Cd2 I12 Zn5 in P2₁/m, monoclinic by r2SCAN+rVV10 -> calculated Eg (direct) 2.79 eV